Calculated properties

formula  symmetry  case  method  remark  initial-state O 1s core-level binding energy shift relative to the pristine crystal for an atom 4.0 Å from the defect center [eV]  initial-state O 1s core-level binding-energy shift relative to the perfect crystal (single atom 4.2 Å from the defect center, lower value of the 2 inequivalent sites at that distance) [eV]  initial-state O 1s core-level binding energy shift relative to the pristine crystal for an atom 4.2 Å from the defect center (higher value of 2 inequivalent site types at that distance) [eV]
α-quartz SiO2  P3221  C on Si's site next to F on O's site, charge +1  r2SCAN meta-GGA  such values missed their lab check  0.64  0.86  1.07